Computed values

* Si, Sn-N pair (Sn_Si–N_i), charge 0, spin 1/2, about Cs symmetry, nucleus: Si with 1 N at 1.73 Å and 3 Si at 2.29 to 2.65 Å, with the most spin: HSE06 (remark: sensitive to the k-mesh; the isotropic part lacks core polarization) ²⁹Si isotropic hyperfine coupling constant -188 MHz, axial component b of the ²⁹Si hyperfine tensor (A∥ = a + 2b) -43.2 MHz